Calculated properties

r2SCAN+U run on RbK2Mn2F7 [I4/mmm] finished: cell volume per atom = 16.0 Å^3/atom
HSE06 run on Be4GaNTe4 [I-4] finished: theoretical Eg^dir = 2.62 eV
HSE06 run on TlAuI2 [P42/m] finished: theoretical electronic band gap = 3.61 eV
HSE06 run on LiF [P63/mmc] finished: theoretical Eg^dir = 11.53 eV; vs expt.: LiF (Fm-3m): band gap = 13.6 eV (direct)